Computed values

OSG (SiCOH) with one methyl group per three Si atoms (modeled as Si₃₀C₁₀O₅₅H₃₀), reaction Si-CH3 + H2O → Si-OH + CH4 of one molecule with one Si-CH3 bond, one representative site, still adsorbate-free, r(Si–C) = 1.83 Å, first shell of attacked Si: 3 O + 1 C, of leaving C: 3 H + 1 Si, at 110°, 111° and 111° from the C–Si bond by r²SCAN+rVV10 (remark: the glass is a bond-switching model) -> Bader charge on the attacked Si atom 3.15 e, leaving C Bader charge -0.80 e
porous low-k organosilicate glass (SiCOH) with two methyl groups per three Si atoms (simulated as Si₂₇C₁₈O₄₅H₅₄), reaction Si-O + H2 → Si-H + H-O of one molecule with one Si-O bond, at one 1.62 Å bond picked for a low transition state, with the attacked Si bonded to 3 O and 1 C, and the leaving O to 2 Si at an angle of 136° to the bond, before the molecule comes by r²SCAN+rVV10 (remark: the glass is a bond-switching model) -> Bader charge on the attacked Si atom 3.15 e, leaving O Bader charge -1.64 e
hydrogenated amorphous silicon carbide (a-SiC:H, 42 at.% H, Si₄₀C₄₄H₆₀ cell), reaction Si-Si + H2O → Si-OH + H-Si of one molecule with one Si-Si bond, at one 2.31 Å bond picked as typical, with the attacked Si bonded to 1 H, 2 C and 1 Si, and the leaving Si to 2 C and 2 Si at angles of 103°, 113° and 114° to the bond, at the transition state by r²SCAN+rVV10 (remark: the glass is a bond-switching model; other bonds change too) -> Bader charge on the attacked Si atom 2.70 e, leaving Si Bader charge 1.63 e, q_Bader(O of the molecule) -1.25 e, QTAIM charge of the transferred H atom -0.38 e
hydrogenated amorphous silicon carbonitride (SiCN:H) with 39% H (modelled as Si36N22C28H54), reaction Si-C + H2O → Si-OH + H-C of one molecule with one Si-C bond, at one 1.92 Å bond picked for a low transition state, with the attacked Si bonded to 2 N and 2 C, and the leaving C to 1 H and 3 Si at angles of 93°, 102° and 146° to the bond, before the molecule comes by r²SCAN+rVV10 (remark: the glass is a bond-switching model) -> Bader charge on the attacked Si atom 2.87 e, leaving C Bader charge -2.11 e
FSG (SiOF) with 7 at.% F (modeled as Si₃₆F₈O₆₈), reaction Si-F + HCl → Si-Cl + HF of one molecule with one Si-F bond, at one 1.58 Å bond picked for a low product, with the attacked Si bonded to 1 F and 3 O, and the leaving F to 1 Si, before the molecule comes by r²SCAN+rVV10 (remark: the glass is a bond-switching model) -> Bader charge on the attacked Si atom 3.28 e, leaving F Bader charge -0.84 e
vitreous SiO₂, reaction Si-O + CH3OH → Si-OCH3 + H-O of one molecule with one Si-O bond, reaction product at one 1.64 Å bond chosen for a low-energy saddle point, where the attacked Si had 4 O neighbours and the leaving O had 2 Si, its other bond lying at 128° to this one by r²SCAN+rVV10 (remark: a learned potential made the glass) -> Bader charge on the attacked Si atom 3.26 e, leaving O Bader charge -1.47 e, q_Bader(O of the molecule) -1.40 e, QTAIM charge of the transferred H atom 0.66 e
non-crystalline SiCN hydrogenated to 21 at.% H (cell formula Si₄₆N₃₂C₂₆H₂₈), reaction Si-H + NH3 → Si-NH2 + H2 of one molecule with one Si-H bond, at one 1.48 Å bond picked as typical, with the attacked Si bonded to 1 H, 1 N and 2 C, and the leaving H to 1 Si, with the molecule beside it, before it reacts by r²SCAN+rVV10 (remark: the glass is a bond-switching model) -> Bader charge on the attacked Si atom 2.78 e, leaving H Bader charge -0.67 e, q_Bader(N of the molecule) -1.21 e, QTAIM charge of the transferred H atom 0.40 e
Si₄₂C₁₀O₆₄ model of amorphous silicon oxycarbide containing 9 at.% carbon and no hydrogen, reaction Si-O + NH3 → Si-NH2 + H-O of one molecule with one Si-O bond, at the TS for cleavage of one typical Si–O bond (length 1.61 Å, Si–O–Si angle 122°, Si center bound to 4 O, departing O to 2 Si) by r²SCAN+rVV10 (remark: the glass is a bond-switching model) -> Bader charge on the attacked Si atom 3.23 e, leaving O Bader charge -1.55 e, q_Bader(N of the molecule) -1.56 e, QTAIM charge of the transferred H atom 0.64 e